According to r²SCAN+rVV10, YHIBr (R3m) has an energy above hull (E_hull) of 7 meV/atom, an E_coh per atom of 3.97 eV atom⁻¹, a theoretical density of 5.06 g cm⁻³ and a formation energy with SOC of -1.561 eV atom⁻¹.